Al (Fm-3m), free-standing 1.13 nm thick (110) film, 8 atomic layers, 300 K, current along [1-10] by DFT (r2SCAN) (remark: not checked against measurements) → ballistic electrical conductance per unit transverse length 19.3 G₀/nm, area-specific ballistic conductance G_bal/A 1.32 ×10¹⁵ S/m², ballistic conductance per unit area normalised by its bulk value 0.964, CRTA conductivity divided by the bulk value at identical τ 0.817